vdW-DF run on tetragonal Se₂SnSr (space group P4/mmm, no. 123) finished: hole mass (harmonic mean over directions) = 0.099 m_e, energy relative to the Cm structure = 2.75 meV/atom
AM05 run on orthorhombic I₄In₃Rb (space group Cmmm, no. 65) finished: energy of formation = -0.87 eV per atom
DFT-LDA run on hexagonal BN (space group P-6m2, no. 187) (remark: doubtful) finished: hole mass (harmonic mean over directions) = 0.898 m_e
TASK run on Cs3NbO8 (space group I-42m) finished: computed band gap = 3.85 eV
PET-MAD-S 1.6 (machine-learned potential) run on rhombohedral AgF₆Pt (space group R-3, no. 148) finished: energy of formation = -1.47 eV per atom
DFT (PBEsol) run on monoclinic CdNa₂SSe₃Sn (space group Cm, no. 8) finished: mean distance from the Cd site to its 4 nearest neighbours = 2.629 Å
SevenNet-l3i5 (machine-learned potential) run on CrPt7 (space group I4/mmm), +3% uniaxial strain along [001] finished: energy relative to the unstrained cell = 5.985 meV/atom, uniaxial stress, positive in tension = 4.251 GPa
DFT (PBEsol) run on monoclinic In₆N₂O₃ (space group C2/m, no. 12) finished: density of states within about 0.4 eV of the Fermi level = 0.256 states/eV per atom, shear modulus (Hill average) = 23.55 GPa, Young's modulus (Hill average) = 65.31 GPa, Poisson's ratio (Hill average) = 0.387, longitudinal speed of sound in a polycrystal = 4.078 km/s, transverse speed of sound in a polycrystal = 1.752 km/s